First-principles data

compound	space group	system	functional	remark	result
a-InGaZnO$_{4}$ slab with 6.9 surface OH per nm²	-	HfCl4 adsorbed on a full inhibitor layer of butanethiol (bound by BuSH + OH* → C4H9S* + H2O; 5.2 per nm²), 1.16 nm² cell, gas at 10 Pa	transition-state theory on rev-vdW-DF2//r²SCAN+rVV10	not checked against measurements; one patch of a glass that a learned potential made; the slab has a lower form; with estimated vibrations	log10 of the equilibrium fractional coverage by the intact molecule, ignoring reactions (250 °C) -13.0
amorphous WO$_{3}$ slab with a surface OH density of 4.1 per nm², modeling the native oxide on tungsten	-	reaction C2H5O* → C2H4 + O* + H* at a full inhibitor layer of ethanol (bound by EtOH + OH* → C2H5O* + H2O; 3.4 per nm²), 1.46 nm² cell	optB88-vdW//r²SCAN+rVV10	r2SCAN+rVV10 missed its lab check on layers' densities and losses; a lower path may exist; may be too low, as electrons probably enter the slab's coarsely sampled conduction band; one patch of a glass that a learned potential made	activation barrier 1.68 eV
cleavage of the V(NH$_{2}$)$_{2}$–NH$_{2}$ bond in gas-phase V(NH$_{2}$)$_{3}$	-	-	r²SCAN-D4//ωB97X-D3(BJ)	not checked against measurements	bond dissociation energy at 0 K 3.42 eV
W2CoB2	Immm	-	RPBE + Boltzmann transport	the same calculation in r2SCAN missed its lab check	phonon-limited resistivity at 295 K (along a) 19.3 μΩ cm; phonon-limited resistivity at 295 K (along b) 14.5 μΩ cm; phonon-limited resistivity at 295 K (along c) 26.3 μΩ cm; phonon-limited resistivity at 295 K (averaged over directions) 18.9 μΩ cm
bare (110) face of tungsten	-	reaction HfCp(NMe2)3 → C11H22HfN3* + H* (by C-H scission; HfCp(NMe2)3 = (cyclopentadienyl)tris(dimethylamido)hafnium) at a full inhibitor layer of butylphosphonic acid (bound by BuPO3H2 → PC4H10O3* + ½ H2; 5.4 per nm²), less one molecule per cell,, 1.48 nm² cell, gas at 10 Pa	transition-state theory on r²SCAN+rVV10	not checked against measurements; from a constrained structure, not a true saddle; the final products' energy is unknown; the reference layer relaxed to a lower form; with estimated vibrations	log10 of the net rate per site in s⁻¹, ignoring competing reactions (150 °C) -67.2; log10 of the net rate per site in s⁻¹, ignoring competing reactions (250 °C) -55.7; log10 of the net rate per site in s⁻¹, ignoring competing reactions (350 °C) -47.9
a shorted capacitor of polar (Pca21) ZrO2 (001) between CoAl(110) electrodes	-	8 cation planes thick, CsCl-type CoAl strained to fit the film, abrupt single-domain model, polarization counted from cubic fluorite	PBEsol on r²SCAN+rVV10 geometries	not checked against measurements; the electrode is strained by up to 6.5%; sensitive to spin	out-of-plane electric field in the film (negative if it opposes the polarization) 4.1 MV/cm
gas-phase dissociative electron attachment e⁻ + SnCl3(StBu) → SnCl3⁻ + StBu	-	-	r²SCAN-D4//ωB97X-D3(BJ)	not checked against measurements	thermochemical threshold energy at 0 K -1.29 eV
reaction B(SiCl$_{3}$)Cl$_{2}$(g) → B(SiCl$_{3}$)Cl(g) + Cl(g)	-	-	ωB97M-V//ωB97X-D3(BJ)	not checked against measurements	bond dissociation energy at 0 K 5.14 eV